Computed values

- 4H-SiC: GFN1-xTB (tight binding) total energy with respect to the P3m1 structure 2.33 meV atom⁻¹